Calculated properties

Calculations on OsTa2 (space group I4/mcm, #140) with r2SCAN meta-GGA yield an E_form of -0.14 eV atom⁻¹.

Calculations on In3Mg (space group R-3m, #166) with DFT (PBE) yield a density of 5.98 g cm⁻³, a formation energy ΔE_cp relative to the most competing phases of 15 meV atom⁻¹, a cohesive energy E_c of 2.14 eV atom⁻¹ and an electronic density of states at the Fermi level N(E_F) of 0.50 per eV per atom.

Calculations on Sr3NiScO6 (space group R-3c) with r2SCAN meta-GGA yield an E_form of -2.82 eV atom⁻¹.

Calculations on I2Lu4O5 (space group R-3m, #166) with r2SCAN meta-GGA yield a net spin moment of 0.00 μ_B/atom.

With r2SCAN meta-GGA, we obtain for Co2CsH4 (space group F-43m, #216) a mean atomic volume of 16.4 A^3/atom.

Calculations on double perovskite Ca2INaO6 with r2SCAN meta-GGA yield an E_form of -2.02 eV atom⁻¹.

With r2SCAN meta-GGA, we obtain for Au2Ga (space group Cmc21, #36) a density of 14.92 g cm⁻³, a cohesive energy E_c of 3.36 eV atom⁻¹ and an electronic density of states at the Fermi level N(E_F) of 0.16 per eV per atom.

With r2SCAN meta-GGA, we obtain for Al2Se4Zn (space group I-4, #82) an ε_∞ (r2SCAN) of 5.72.

With r2SCAN meta-GGA, we obtain for SrCu2O2 (space group I41/amd) a density of 5.62 g cm⁻³ and a cohesive energy E_c of 4.58 eV atom⁻¹. In experiments on SrCu2O2 (I41/amd), the density is 5.51 g/cm³ (single crystal, direct density measurement).

Calculations on HgPt2Se3 (space group R-3m, #166) with HSE06 hybrid DFT yield a calculated energy gap of 0.12 eV.

With DFT (PBE), we obtain for K2P2Pt (space group Cmcm, #63) a density of 3.88 g cm⁻³ and a cohesive energy E_c of 3.42 eV atom⁻¹.

Calculations on Cs2S (space group P63/mmc, #194) with derived from G0W0 from HSE06 yield a band gap increase from HSE06 to G0W0 of 1.12 eV.